Computed values

Sc5Hf2Zr4 (C2/m); r2SCAN; Im ε_inter at ħω = 3 eV 14; Im ε_inter at ħω = 5 eV 6.6
ZnHf4C2S (#187); r2SCAN; Im ε_inter at ħω = 0.5 eV 23; Im ε_inter at ħω = 0.75 eV 18; Im ε_inter at ħω = 1 eV 33; Im ε_inter at ħω = 1.25 eV 27; Im ε_inter at ħω = 1.5 eV 20; Im ε_inter at ħω = 2 eV 14
SnGaPdBa (#160); r2SCAN; Im ε_inter at ħω = 3 eV 9.8; Im ε_inter at ħω = 5 eV 5.3
Al3Ni2Sr (#63); r2SCAN; Im ε_inter at ħω = 0.5 eV 74; Im ε_inter at ħω = 0.75 eV 46; Im ε_inter at ħω = 1 eV 28; Im ε_inter at ħω = 1.25 eV 19; Im ε_inter at ħω = 1.5 eV 16; Im ε_inter at ħω = 2 eV 14
Zn2Ag9Ba3 (#71); r2SCAN; Im ε_inter at ħω = 0.5 eV 77; Im ε_inter at ħω = 0.75 eV 42; Im ε_inter at ħω = 1 eV 33; Im ε_inter at ħω = 1.25 eV 27; Im ε_inter at ħω = 1.5 eV 18; Im ε_inter at ħω = 2 eV 11
Au3PdLa2As4 (#115); r2SCAN; Im ε_inter at ħω = 0.5 eV 53; Im ε_inter at ħω = 0.75 eV 39; Im ε_inter at ħω = 1 eV 22; Im ε_inter at ħω = 1.25 eV 23; Im ε_inter at ħω = 1.5 eV 25; Im ε_inter at ħω = 2 eV 19
InAg2PdSr (#44); r2SCAN; Im ε_inter at ħω = 3 eV 6.1; Im ε_inter at ħω = 5 eV 3.2
BiBa2 (#139); r²SCAN+rVV10; Im ε_inter at ħω = 0.5 eV 2.7; Im ε_inter at ħω = 0.75 eV 5.2; Im ε_inter at ħω = 1 eV 4.5; Im ε_inter at ħω = 1.25 eV 4.6; Im ε_inter at ħω = 1.5 eV 5.0; Im ε_inter at ħω = 2 eV 9.5